Computed values

orthorhombic HfTa2C3 (Cmcm) | GGA-PBEsol (remark: doubtful) | density of states within about 0.4 eV of the Fermi level 0.282 states/eV per atom
cubic Si4GeC3 (P-43m) | optB86b-vdW | theoretical band gap 0.00 eV